At the HSE06 level, KMg$_{2}$Cd$_{2}$P$_{3}$ (space group R$\bar{3}$m) (remark: without LO-TO splitting) shows a highest optical phonon frequency at Γ of 382 cm-1.
According to BEEF-vdW, Y$_{2}$Sc$_{2}$O (space group P4/mmm) (remark: without LO-TO splitting) has a highest optical phonon frequency at Γ of 416 cm-1.